* Sb2STe2, isolated sheet, -1.2% biaxial strain in its plane: DFT-r2SCAN strain-induced change in total energy 1.465 meV atom⁻¹, avg. in-plane σ2D (tension > 0) -0.594 N/m